Q: What does r2SCAN ΔSCF on r2SCAN+rVV10 geometries give for a C atom (in a molecule with no bond to the surface; bonded to 3 H and N; C-N 1.46 Å) of intact adsorbed Sn(NMe2)4 on TMS-functionalized α-cristobalite SiO₂(101) with 2.4 O-TMS and 2.4 OH per nm² (coverage 0.61 × 10¹⁴ cm⁻²) (remark: not checked against measurements; one of several forms of this termination; at best metastable, as a reacted form is lower)?
A: The core-level C 1s binding-energy shift (relative to C bonded to 3 H and N in gaseous Sn(NMe2)4) is -1.22 eV, the initial-state part of the C 1s shift (relative to C bonded to 3 H and N in gaseous Sn(NMe2)4) is -0.29 eV and the final-state (screening) part of the C 1s shift (relative to C bonded to 3 H and N in gaseous Sn(NMe2)4) is -0.93 eV.